DFT results

With rev-vdW-DF2//r2SCAN+rVV10, we obtain for the reaction [C4H8S]H* + RuO4 → [C4H8S]ORuO2(OH)* at a full inhibitor layer of butanethiol (bound by BuSH → C4H9S* + ½ H2; 5.7 per nm²) on clean Ru(0001) surface (1.57 nm² cell) (remark: not checked against measurements) a saddle-point energy relative to the isolated reactants of 0.29 eV and a ΔEr for forming the adsorbed products from the non-interacting reactants of -1.45 eV.

With rev-vdW-DF2//r2SCAN+rVV10, we obtain for the reaction O-H* + MoO2Cl2 → O-MoO2Cl* + HCl at a full inhibitor layer of trimethoxy(propyl)silane (bound by Si(nPr)(OMe)3 + H* → SiC5H13O2* + CH4O; 2.8 per nm²), less one molecule per cell, on a-SiO2 (4.1 OH/nm²) (1.45 nm² cell) (remark: not checked against measurements; one patch of a glass that a learned potential made; the slab has a lower form) a saddle-point energy relative to the isolated reactants of 0.22 eV, an activation energy from the adsorbed state of 0.88 eV, a ΔEr for forming the adsorbed products from the non-interacting reactants of -0.46 eV and a reaction energy between isolated reactants and isolated products of -0.10 eV.

Calculations on the reaction [C5H9O2]* + MoCl5 → Cl* + [C5H9O2]MoCl4 at a full inhibitor layer of pivalic acid (bound by tBuCOOH + NH2* → C5H9O2* + NH3; 3.4 per nm²) on NH2/NH-terminated amorphous Si3N4 (4.3 NH2/nm², 4.3 NH/nm²) (1.16 nm² cell) with optB88-vdW//r2SCAN+rVV10 (remark: not checked against measurements; from a constrained structure, not a true saddle; its edge-sharing tetrahedra may be unusually reactive; one patch of a glass that a learned potential made; the slab has a lower form) yield a saddle-point energy relative to the isolated reactants of 5.00 eV and an activation energy from the adsorbed state of 5.69 eV.

Calculations on the reaction O-H* + MoO2Cl2 → O-MoO2Cl* + HCl at a full inhibitor layer of dichlorodimethylsilane (bound by SiMe2Cl2 + H* → SiC2H6Cl* + HCl; 3.6 per nm²), less one molecule per cell, on a-Al2O3 (7.2 OH/nm²) (1.11 nm² cell) with optB88-vdW//r2SCAN+rVV10 (remark: not checked against measurements; one patch of a glass that a learned potential made; the slab has a lower form) yield a saddle-point energy relative to the isolated reactants of 0.52 eV, an activation energy from the adsorbed state of 1.32 eV, a ΔEr for forming the adsorbed products from the non-interacting reactants of 0.23 eV and a reaction energy between isolated reactants and isolated products of -0.02 eV.

Calculations on the reaction O-H* + HfCp(NMe2)3 → O-Hf(C5H5)(NMe2)2* + HNMe2 (HfCp(NMe2)3 = (cyclopentadienyl)tris(dimethylamido)hafnium) at a full inhibitor layer of trimethoxy(propyl)silane (bound by Si(nPr)(OMe)3 + H* → SiC5H13O2* + CH4O; 2.5 per nm²), less one molecule per cell, on a-HfO2 (6.7 OH/nm²) (1.19 nm² cell) with ωB97M-V//r2SCAN+rVV10 (remark: not checked against measurements; one patch of a glass that a learned potential made) yield a saddle-point energy relative to the isolated reactants of 0.34 eV, an activation energy from the adsorbed state of 1.52 eV, a ΔETS, inhibited minus uninhibited surface, each at its best site of 2.15 eV, a ΔEr for forming the adsorbed products from the non-interacting reactants of -0.56 eV and a reaction energy between isolated reactants and isolated products of -0.50 eV.

With r2SCAN+rVV10, we obtain for the reaction HfI4 → HfI4* (between the inhibitors) at a full inhibitor layer of pyridine (bound by pyridine → C5H4N* + ½ H2; 4.7 per nm²), less one molecule per cell, on clean W(110) surface (1.48 nm² cell) (remark: not checked against measurements; the inhibitors move aside, over an unknown barrier; the top may be a constrained point on the way into the layer) a saddle-point energy relative to the isolated reactants of -1.01 eV and an activation energy from the adsorbed state of 0.21 eV.